DFT results

r2SCAN+rVV10 gives AgCs$_{2}$PS$_{4}$ [P-1] an average volume per atom of 29 Å^3/atom. r²SCAN gives Ag$_{7}$NiOF [P-3m1] an average volume per atom of 15 Å^3/atom.